Relaxed structures from a DFT study of these cases:
- an O vacancy with added F near the interface of Al2O3 on In-terminated InAs(001)
- an O vacancy near the interface of Al2O3 on In-terminated InAs(001)

They can include metastable forms and reference structures, such as a clean host or a free molecule. Learned potentials proposed many of the starting structures, and made any amorphous part.

A periodic cell (Al62As40FH2In48O104, charge -1), relaxed in r2SCAN:
257
Lattice="12.2171 0 0 0 12.2171 0 -0.1269 -0.2775 28.9809" pbc="T T T"
In 3.155 5.392 0.009
In 2.595 0.06 0.211
In 6.189 8.741 0.237
In 6.049 2.796 0.466
In 8.903 6.112 0.527
In 11.97 8.902 0.524
In 9.235 11.717 0.59
As 1.325 4.116 1.475
As 4.424 7.286 1.545
As 4.314 1.363 1.791
As 1.448 10.493 1.771
As 10.712 1.23 1.903
As 7.492 4.445 1.949
As 7.346 10.49 1.867
As 10.594 7.337 2.088
In 0.064 5.733 3.24
In 3.03 8.9 3.172
In 2.855 2.948 3.294
In 9.127 2.874 3.281
In 5.925 5.981 3.345
In 5.898 12.088 3.336
In 8.991 8.983 3.353
In 0.022 11.988 3.438
As 7.544 1.354 4.806
As 1.504 7.394 4.769
As 4.466 10.445 4.827
As 1.492 1.36 4.923
As 10.678 4.343 4.85
As 4.432 4.41 4.863
As 7.495 7.457 4.892
As 10.594 10.481 4.87
In 6.028 2.887 6.346
In 9.107 5.909 6.314
In 12.158 8.909 6.323
In 12.14 2.842 6.434
In 2.979 5.957 6.425
In 6.034 9.011 6.415
In 3.01 12.009 6.388
In 9.069 12.044 6.368
As 4.545 1.332 7.911
As 10.584 1.339 7.936
As 1.449 4.399 7.941
As 7.575 4.41 7.879
As 10.617 7.415 7.894
As 4.549 7.462 7.948
As 1.449 10.483 7.87
As 7.562 10.539 7.951
In 3.009 2.869 9.428
In 9.079 2.906 9.448
In 9.109 8.972 9.43
In 3.053 9.057 9.417
In 12.147 12.016 9.406
In 6.086 5.921 9.469
In 12.11 5.89 9.472
In 6.072 12.087 9.511
As 1.53 7.456 10.832
As 1.449 1.348 10.946
As 7.59 1.429 11.045
As 4.563 4.35 10.974
As 7.603 7.459 11.008
As 10.651 10.503 10.952
As 4.523 10.582 11.033
As 10.597 4.361 11.061
In 3.013 5.946 12.386
In 0.098 9.004 12.366
In 6.057 8.995 12.534
In 9.162 12.077 12.482
In 2.994 -0.059 12.555
In 12.151 2.797 12.56
In 6.059 2.912 12.647
In 9.14 5.98 12.599
As 4.385 7.513 13.942
As 10.905 7.469 13.885
As 1.485 4.436 13.955
As 1.459 10.581 14.006
As 7.562 10.64 13.961
As 10.737 1.202 14.184
As 4.47 1.42 14.208
As 7.508 4.543 14.197
In 9.354 9.172 15.144
In 8.874 2.609 15.336
In 3.209 3.326 15.552
In 0.09 5.957 15.553
In 5.758 6.014 15.646
In 2.957 9.173 15.622
H 8.366 7.763 15.659
In 5.928 11.935 15.672
In 12.108 11.707 15.818
O 7.3 1.348 15.94
O 4.826 10.094 16.069
O 11.108 9.913 16.271
O 4.029 5.053 16.544
O 11.095 5.065 16.856
O 6.507 7.573 16.861
O 1.467 6.798 16.981
O 3.892 7.746 17.202
Al 5.291 8.793 17.176
O 1.304 0.118 17.278
O 9.028 2.623 17.39
O 2.407 2.691 17.367
O 8.646 9.749 17.379
O 1.737 9.66 17.493
Al 3.087 6.18 17.629
O 9.879 7.649 17.584
Al 8.094 8.006 17.566
Al 7.37 1.396 17.713
O 11.534 1.75 17.818
O 8.305 5.323 17.755
Al 9.961 5.91 17.799
O 6.073 0.157 17.851
Al 10.694 9.242 17.863
Al 1.001 1.711 18.016
Al 1.301 8.121 18.163
O 8.713 0.464 18.46
Al 8.354 3.778 18.526
O 5.91 9.674 18.523
Al 1.924 11.163 18.454
Al 8.834 10.978 18.62
Al 10.067 1.701 18.74
O 6.83 2.845 18.673
O 3.568 11.306 18.786
O 11.978 8.485 18.942
O 10.592 10.734 18.871
Al 5.242 11.266 18.899
Al 2.96 3.269 18.961
O 2.645 4.998 19.011
O 5.599 5.226 19.332
O 2.424 7.442 19.344
O 7.621 7.727 19.281
O 1.643 2.28 19.647
O 10.075 5.827 19.554
O 9.305 3.017 19.832
Al 5.891 3.642 19.942
Al 6.428 6.582 19.89
O 4.326 2.805 19.976
O 8.128 10.211 19.974
O 0.945 11.603 19.955
Al 6.636 9.209 20.152
Al 11.36 11.502 20.301
O 10.697 0.923 20.362
O 0.251 6.234 20.405
O 5.316 7.904 20.366
Al 1.983 5.807 20.519
Al 3.596 8.024 20.521
Al 11.703 7.889 20.618
O 11.621 3.392 20.657
Al 11.201 5.041 20.657
O 5.652 10.88 20.674
Al 9.134 6.54 20.924
O 3.361 0.391 21.128
O 9.951 8.091 21.077
Al 0.964 2.873 21.163
O 7.479 6.084 21.238
O 3.097 9.556 21.167
Al 10.126 2.382 21.37
Al 4.328 1.803 21.484
O 6.686 3.612 21.535
Al 8.912 9.713 21.476
O 5.972 1.138 21.627
O 3.198 6.648 21.55
O 10.513 10.513 21.561
Al 4.092 10.988 21.636
Al 1.678 0.051 21.671
O 1.784 4.353 21.667
O 10.045 5.345 21.93
O 0.513 8.482 21.867
O 7.353 8.774 21.901
O 0.875 1.518 22.285
O 8.752 1.656 22.291
O 0.558 11.065 22.339
Al 6.535 11.772 22.308
Al 1.744 9.688 22.394
O 8.19 11.124 22.388
Al 7.087 2.211 22.606
Al 7.048 5.119 22.672
O 3.848 2.703 22.858
O 2.75 11.206 22.942
O 5.273 5.156 23.021
Al 4.083 6.455 23.045
O 10.845 3.007 23.05
Al 11.285 10.772 23.144
O 5.149 11.051 23.101
O 0.429 6.111 23.239
Al 8.912 0.198 23.426
Al 1.521 4.837 23.448
Al 6.634 8.128 23.371
O 10.752 0.238 23.505
O 8.297 4.171 23.547
O 4.886 7.896 23.587
Al 11.926 1.746 23.733
Al 10.088 4.69 23.653
Al 0.382 7.769 23.676
O 7.129 0.601 23.785
O 1.981 8.737 23.821
Al 4.758 3.689 23.919
O 7.292 6.56 23.894
O 2.941 5.708 24.15
O 11.51 9.29 24.128
O 6.317 2.826 24.244
O 10.271 6.321 24.32
Al 3.843 11.499 24.302
O 1.018 3.448 24.385
O 6.668 9.067 24.892
O 8.874 11.334 24.929
O 4.56 0.733 25.019
Al 8.105 3.47 25.188
F 2.303 -0.172 25.346
O 0.267 1.197 25.355
Al 6.369 1.158 25.361
O 9.842 3.918 25.443
Al 2.32 8.946 25.526
O 4 10.095 25.453
O 4.399 4.299 25.564
O 0.684 7.703 25.638
Al 7.471 10.444 25.566
Al 7.188 6.291 25.678
Al 5.044 8.39 25.659
Al 3.625 5.941 25.841
Al 1.185 2.659 25.945
Al 10.219 6.768 25.938
Al 11.893 9.288 25.921
O 8.014 1.881 26.006
O 3.402 7.72 26.032
O 5.525 6.684 26.09
O 11.356 11.007 26.145
O 7.123 4.558 26.226
O 6.366 11.647 26.197
Al 0.726 11.877 26.298
O 1.278 10.064 26.392
O 8.544 7.088 26.459
Al 9.705 11.229 26.484
Al 3.948 1.3 26.587
O 10.641 8.331 26.741
O 2.632 2.314 26.781
Al 5.543 3.891 26.805
O 5.532 2.111 26.868
Al 10.759 4.037 26.931
O 11.385 5.721 26.856
Al 4.932 10.837 26.855
O 2.305 5.552 27.028
Al 0.769 6.539 27.041
O 8.454 9.997 26.95
O 0.11 3.266 27.189
O 5.427 9.251 27.377
O 3.928 -0.191 27.634
O 9.582 0.192 27.723
Al 8.676 1.706 27.667
Al 9.079 8.542 27.708
O 0.843 0.33 27.982
O 9.96 2.864 28.021
H 9.31 5.151 28.017
O 4.932 4.237 28.417
O 0.89 7.399 28.518
In 11.85 1.965 28.79
O 7.545 1.4 28.933
O 7.972 7.718 28.887
O 10.082 9.63 28.897

A periodic cell (Al62As40FH2In48O104, charge -1), relaxed in r2SCAN:
257
Lattice="12.2171 0 0 0 12.2171 0 -0.1269 -0.2775 28.9809" pbc="T T T"
In 3.157 5.386 0.004
In 2.628 0.184 0.291
In 9.059 6.104 0.62
In 11.935 8.97 0.573
In 9.151 11.704 0.649
In 6.058 3.037 0.674
As 1.318 4.127 1.48
As 4.414 7.229 1.578
As 7.231 10.356 1.758
As 1.453 10.563 1.77
As 10.648 1.255 1.879
As 4.37 1.43 1.862
As 7.568 4.57 2.119
As 10.632 7.417 2.197
In 3.039 8.945 3.153
In 2.831 2.943 3.339
In 0.082 5.76 3.283
In 8.913 9.056 3.35
In 5.968 12.028 3.303
In 9.133 2.868 3.365
In 12.193 12.023 3.431
In 5.897 6.026 3.459
As 7.532 1.336 4.83
As 1.541 7.42 4.777
As 4.468 10.469 4.829
As 1.449 1.367 4.943
As 4.404 4.41 4.909
As 10.692 4.365 4.883
As 7.492 7.511 4.946
As 10.576 10.496 4.872
In 9.099 5.929 6.334
In 12.153 8.922 6.313
In 6.014 2.876 6.365
In 2.993 12.014 6.385
In 9.073 12.053 6.394
In 12.134 2.861 6.474
In 2.978 5.979 6.467
In 6.01 9.045 6.452
As 4.524 1.328 7.919
As 7.567 4.411 7.882
As 10.622 7.429 7.898
As 1.436 10.49 7.873
As 10.577 1.353 7.962
As 1.445 4.414 7.967
As 4.545 7.479 7.983
As 7.556 10.559 7.974
In 2.999 2.869 9.442
In 9.103 8.975 9.433
In 3.027 9.066 9.435
In 12.141 12.022 9.419
In 9.065 2.915 9.469
In 6.085 5.919 9.482
In 12.096 5.898 9.489
In 6.056 12.095 9.526
As 1.516 7.454 10.848
As 1.438 1.355 10.962
As 4.558 4.344 10.978
As 7.612 7.45 11.01
As 10.64 10.506 10.951
As 4.506 10.586 11.038
As 7.571 1.436 11.056
As 10.585 4.371 11.079
In 3.012 5.94 12.39
In 0.062 8.99 12.369
In 6.049 8.986 12.511
In 9.134 12.066 12.476
In 2.989 -0.05 12.566
In 12.145 2.812 12.577
In 9.135 5.98 12.631
In 6.039 2.908 12.664
As 4.411 7.49 13.931
As 10.886 7.48 13.922
As 7.537 10.623 13.947
As 1.486 4.447 13.974
As 1.465 10.544 13.982
As 10.704 1.205 14.167
As 4.464 1.411 14.227
As 7.484 4.545 14.206
In 9.294 9.155 15.182
In 8.84 2.604 15.333
In 3.22 3.338 15.564
In 0.12 5.988 15.585
In 2.962 9.124 15.59
In 5.753 6.016 15.691
H 8.329 7.68 15.689
In 12.069 11.671 15.723
In 5.91 11.895 15.691
O 7.269 1.332 15.928
O 4.796 10.076 16.086
O 11.099 9.892 16.269
O 4.035 5.048 16.577
O 11.002 5.085 16.759
O 6.449 7.541 16.973
O 1.452 6.764 17.073
O 3.841 7.746 17.146
O 1.219 0.088 17.216
Al 5.245 8.791 17.235
O 8.431 9.772 17.234
O 2.389 2.631 17.341
O 8.956 2.669 17.387
Al 8.076 8.019 17.545
O 1.779 9.639 17.509
O 9.893 7.712 17.589
Al 7.313 1.397 17.702
O 8.234 5.356 17.729
Al 9.903 5.933 17.732
Al 3.103 6.162 17.708
O 11.47 1.781 17.788
O 6.012 0.177 17.86
Al 0.937 1.69 17.931
Al 10.855 9.198 17.875
Al 1.442 8.104 18.258
O 8.684 0.456 18.39
Al 1.893 11.168 18.395
Al 8.248 3.81 18.524
O 5.904 9.755 18.502
Al 8.747 10.949 18.484
Al 9.991 1.752 18.701
O 6.751 2.823 18.669
O 10.504 10.691 18.782
O 3.492 11.48 18.823
Al 5.168 11.301 18.927
Al 2.926 3.161 18.961
O 2.609 4.883 18.988
O 12.094 8.52 19.009
O 5.577 5.15 19.332
O 7.739 7.674 19.303
O 2.569 7.334 19.382
O 10.031 5.854 19.477
O 1.579 2.164 19.593
O 9.193 3.037 19.829
Al 6.432 6.534 19.794
O 8.106 10.237 19.91
O 0.813 11.592 19.863
O 4.25 2.701 20.046
Al 5.822 3.573 19.986
O 5.325 7.877 20.031
Al 6.623 9.208 20.116
Al 11.226 11.541 20.159
O 10.612 0.959 20.309
O 0.249 6.239 20.389
O 11.516 3.436 20.523
Al 1.976 5.75 20.45
Al 11.146 5.1 20.587
Al 11.707 7.893 20.657
O 5.577 10.842 20.692
Al 9.042 6.688 20.755
Al 3.765 7.91 20.807
Al 0.816 2.824 21.035
O 9.95 8.189 20.97
O 2.977 9.463 21.148
O 7.442 6.114 21.215
Al 1.531 -0.006 21.432
O 3.284 0.211 21.408
Al 10.064 2.43 21.355
Al 8.943 9.766 21.407
O 6.686 3.611 21.535
O 10.594 10.563 21.516
O 5.91 1.118 21.622
Al 4.224 1.714 21.588
O 1.685 4.246 21.584
O 3.086 6.475 21.593
Al 4.055 10.773 21.791
O 10.081 5.594 21.881
O 7.382 8.829 21.859
O 0.779 1.441 22.122
O 0.382 8.315 22.073
Al 6.568 11.758 22.207
O 8.739 1.705 22.334
O 8.252 11.198 22.303
O 0.758 10.975 22.4
O 4.84 7.966 22.54
Al 7.043 2.203 22.577
Al 1.776 9.467 22.573
Al 7.034 5.183 22.673
O 3.812 2.703 22.931
O 10.909 3.029 22.965
O 5.239 5.163 22.972
Al 4.027 6.463 23.08
Al 11.392 10.8 23.095
O 5.346 10.91 23.108
Al 6.46 8.19 23.245
O 2.942 10.703 23.279
Al 8.924 0.214 23.43
Al 1.462 4.601 23.355
O 0.115 5.672 23.424
O 10.788 0.237 23.523
O 8.407 4.402 23.509
Al 10.392 4.998 23.572
O 7.109 0.603 23.75
Al 12.007 1.742 23.661
Al 0.043 7.504 23.774
Al 4.753 3.753 23.913
O 2.001 8.333 23.893
O 7.134 6.674 23.96
O 2.766 5.56 24.083
O 6.323 2.876 24.17
O 11.526 9.409 24.19
O 1.005 3.167 24.28
O 10.517 6.83 24.294
Al 4.156 11.221 24.349
F 4.677 6.95 24.739
O 6.417 9.041 24.887
O 8.813 11.308 24.916
O 4.402 0.591 25.015
Al 8.222 3.657 25.099
O 0.514 0.954 25.276
Al 6.424 1.245 25.295
O 9.955 4.245 25.361
Al 7.378 10.389 25.498
O 4.442 4.48 25.577
Al 2.287 8.859 25.558
O 4.019 10.027 25.661
Al 3.34 5.923 25.76
Al 7.206 6.441 25.774
O 0.655 7.747 25.784
O 8.107 2.024 25.884
Al 1.233 2.514 25.895
Al 11.865 9.349 25.937
Al 10.311 6.832 25.995
Al 5.017 8.389 26.146
O 7.138 4.656 26.157
O 1.303 10.233 26.174
O 6.351 11.678 26.158
O 3.323 7.696 26.399
O 11.233 10.982 26.407
O 8.664 7.083 26.474
Al 9.546 11.205 26.527
Al 0.535 11.854 26.469
Al 3.998 1.343 26.552
O 5.552 2.176 26.651
O 2.688 2.357 26.742
Al 5.591 3.952 26.779
Al 10.83 4.062 26.868
O 11.416 5.748 26.926
O 5.948 7.042 26.875
O 10.703 8.364 26.862
O 8.36 9.895 26.886
O 2.169 5.478 27.044
Al 4.95 10.948 26.983
O 0.114 3.172 27.053
Al 0.754 6.592 27.182
Al 8.623 1.802 27.605
O 5.384 9.432 27.645
O 3.9 -0.073 27.662
O 9.304 0.182 27.734
Al 9.11 8.551 27.741
O 9.998 2.871 27.904
O 0.832 0.393 28.053
H 9.325 5.089 28.107
O 4.94 4.231 28.396
O 0.899 7.419 28.666
O 7.426 1.726 28.818
In 11.856 2.075 28.841
O 10.048 9.698 28.914
O 8.12 7.69 28.969
In 6.086 7.984 28.96

A periodic cell (Al62As40FH2In48O104, charge -1), relaxed in r2SCAN:
257
Lattice="12.2171 0 0 0 12.2171 0 -0.1269 -0.2775 28.9809" pbc="T T T"
O 8.126 8.045 0.005
O 10.069 10.059 0.12
In 2.689 0.182 0.339
In 11.915 9.019 0.359
In 8.918 6.133 0.532
In 6.268 8.752 0.496
In 6.145 2.989 0.602
In 9.167 11.9 0.638
As 1.39 4.202 1.423
As 4.424 7.315 1.642
As 1.422 10.552 1.721
As 10.714 1.352 1.918
As 4.403 1.485 1.868
As 10.642 7.406 2.006
As 7.364 10.614 1.988
As 7.536 4.563 2.123
In 0.059 5.8 3.201
In 2.962 8.962 3.176
In 2.846 3.009 3.316
In 9.052 9.033 3.324
In 9.144 2.931 3.383
In 0.005 12.033 3.411
In 5.894 6.03 3.478
In 5.875 12.145 3.454
As 1.486 7.424 4.78
As 1.471 1.401 4.912
As 7.55 1.4 4.877
As 4.395 4.438 4.933
As 10.711 4.425 4.877
As 7.524 7.544 4.903
As 4.414 10.472 4.857
As 10.608 10.524 4.879
In 9.097 5.963 6.331
In 12.143 8.937 6.335
In 6.009 2.917 6.399
In 12.137 2.879 6.444
In 6.018 9.049 6.427
In 2.969 12.048 6.405
In 9.067 12.057 6.395
In 2.942 5.997 6.466
As 4.515 1.349 7.932
As 10.581 1.367 7.939
As 7.569 4.448 7.891
As 10.608 7.447 7.916
As 1.425 10.506 7.885
As 1.43 4.419 7.968
As 4.54 7.489 7.958
As 7.545 10.562 7.966
In 9.059 2.917 9.449
In 9.078 8.983 9.444
In 3.024 9.066 9.421
In 12.118 12.031 9.417
In 2.978 2.878 9.453
In 6.062 5.934 9.483
In 12.083 5.9 9.491
In 6.04 12.093 9.521
As 1.514 7.454 10.839
As 1.416 1.351 10.963
As 7.57 1.428 11.034
As 4.54 4.353 10.981
As 7.581 7.461 11.017
As 10.622 10.513 10.952
As 4.488 10.581 11.03
As 10.571 4.364 11.066
In 2.987 5.937 12.402
In 0.053 8.99 12.354
In 6.009 8.983 12.522
In 9.119 12.066 12.482
In 2.957 -0.074 12.556
In 12.108 2.793 12.573
In 6.026 2.887 12.634
In 9.122 5.979 12.604
As 10.856 7.488 13.891
As 7.521 10.61 13.942
As 1.457 4.416 13.959
As 4.39 7.478 13.954
As 1.423 10.543 13.995
As 10.674 1.193 14.187
As 4.478 1.349 14.189
As 7.49 4.513 14.162
In 9.221 9.101 15.201
In 8.801 2.583 15.35
In 3.201 3.239 15.493
In 0.059 5.97 15.525
H 8.29 7.622 15.622
In 2.923 9.116 15.591
In 5.809 5.978 15.65
In 5.917 11.845 15.697
In 12.007 11.636 15.754
O 7.212 1.33 15.942
O 4.751 10.049 16.121
O 11.028 9.85 16.279
O 4.041 4.982 16.429
O 11.024 5.105 16.802
O 6.426 7.547 16.905
O 1.439 6.779 16.97
O 3.815 7.659 17.216
Al 5.193 8.739 17.234
O 1.146 0.034 17.256
O 2.394 2.551 17.288
O 8.334 9.739 17.274
O 8.888 2.68 17.4
Al 3.054 6.054 17.491
O 1.827 9.63 17.545
O 9.787 7.694 17.624
Al 7.986 7.982 17.632
Al 7.291 1.365 17.718
O 11.434 1.794 17.75
O 8.222 5.347 17.675
Al 9.873 5.915 17.745
O 6.078 0.042 17.863
Al 0.904 1.671 17.904
Al 10.767 9.17 17.887
Al 1.385 8.08 18.205
O 8.686 0.447 18.376
Al 1.901 11.164 18.442
Al 8.146 3.828 18.535
Al 8.691 10.941 18.497
O 5.707 9.632 18.611
Al 9.961 1.777 18.686
O 6.698 2.749 18.71
O 2.572 4.849 18.799
O 10.454 10.67 18.789
O 3.476 11.662 18.835
Al 2.92 3.118 18.908
O 12.029 8.462 18.949
Al 5.123 11.271 18.94
O 5.807 5.128 19.297
O 7.544 7.69 19.357
O 1.558 2.159 19.546
O 9.999 5.836 19.5
O 2.366 7.375 19.46
O 9.146 3.051 19.828
O 8.07 10.223 19.936
O 0.798 11.548 19.905
Al 5.807 3.566 20.03
Al 6.311 6.564 20.034
O 4.213 2.707 20.07
Al 11.206 11.54 20.142
Al 6.58 9.213 20.198
O 10.585 0.953 20.278
Al 2.047 5.662 20.351
O 0.27 6.168 20.367
O 11.5 3.389 20.457
O 5.273 7.94 20.497
Al 11.154 5.054 20.57
Al 11.686 7.817 20.609
Al 3.507 7.928 20.707
O 5.614 10.897 20.706
Al 9.063 6.632 20.835
O 9.918 8.169 20.924
Al 0.788 2.764 21.01
O 3.652 5.943 21.049
O 2.96 9.699 20.981
Al 10.063 2.419 21.335
O 7.454 6.164 21.354
Al 8.98 9.774 21.41
Al 1.544 -0.143 21.482
O 1.642 4.213 21.549
O 10.644 10.553 21.511
O 3.292 0.169 21.65
Al 4.209 1.728 21.644
O 6.656 3.648 21.596
O 5.908 1.159 21.665
Al 4.104 10.754 21.795
O 10.114 5.553 21.897
O 7.449 8.853 21.967
O 0.811 1.361 22.081
O 0.232 8.263 22.078
Al 6.615 11.804 22.207
O 8.745 1.71 22.332
O 8.295 11.224 22.309
O 2.907 7.756 22.363
Al 1.806 9.175 22.546
O 0.892 10.847 22.536
Al 7.059 2.234 22.615
Al 3.926 6.357 22.74
Al 7.091 5.177 22.774
O 3.828 2.782 22.941
O 10.974 2.962 22.904
O 5.322 5.28 23.123
Al 11.448 10.726 23.109
O 5.376 10.945 23.093
F 5.154 7.794 23.225
Al 1.434 4.565 23.318
Al 8.992 0.233 23.428
O 10.859 0.207 23.487
O 8.46 4.326 23.527
O 0.081 5.624 23.476
Al 6.83 8.177 23.455
Al 12.054 1.682 23.622
Al 10.417 4.996 23.62
O 3.089 10.305 23.596
O 7.148 0.613 23.784
Al -0.104 7.474 23.824
Al 4.778 3.811 23.932
O 2.822 5.523 23.95
O 7.378 6.642 24.076
O 6.326 2.894 24.203
O 1.039 3.122 24.248
O 1.411 8.526 24.165
O 11.243 9.418 24.273
O 10.401 6.739 24.359
Al 4.305 11.293 24.398
O 4.493 0.674 25.036
O 6.612 9.149 24.961
O 8.928 11.425 24.965
Al 8.323 3.645 25.141
Al 2.651 9.268 25.129
O 0.623 0.895 25.254
Al 6.478 1.313 25.326
O 10.059 4.138 25.353
O 4.485 4.575 25.572
Al 3.355 5.973 25.616
O 3.629 7.77 25.628
Al 7.513 10.537 25.562
O 0.188 7.448 25.791
O 4.243 10.184 25.788
O 8.155 2.034 25.921
Al 1.284 2.471 25.857
Al 7.391 6.435 25.866
Al 12.016 9.301 25.893
Al 10.522 6.957 26.107
O 7.253 4.651 26.189
Al 5.229 8.478 26.172
O 1.471 10.202 26.169
O 6.458 11.781 26.25
O 11.406 10.944 26.467
Al 9.733 11.227 26.535
Al 0.686 11.821 26.476
Al 4.077 1.407 26.594
O 5.921 6.957 26.613
O 8.812 7.168 26.583
O 5.617 2.269 26.705
O 2.752 2.413 26.698
Al 5.648 4.069 26.777
Al 10.878 4.029 26.884
O 8.471 10.003 26.932
O 0.161 3.132 27.017
O 2.286 5.673 26.994
O 10.793 8.496 27.125
Al 5.11 11.026 27.124
O 11.348 5.69 27.194
Al 0.728 6.54 27.227
Al 8.714 1.807 27.618
O 4.023 0.008 27.737
O 9.526 0.251 27.71
O 5.503 9.444 27.733
Al 9.1 8.627 27.837
O 0.953 0.416 28.047
O 10.037 2.922 27.977
H 8.93 4.997 28.057
O 5.014 4.28 28.412
O 1.017 7.477 28.624
In 11.935 2.078 28.837
O 7.536 1.566 28.859
In 3.142 5.213 28.958
